DFT results

formula	symmetry	theory	volume [Å³ per atom]
BaSrHf2O6	Cmmm	DFT-PBE	14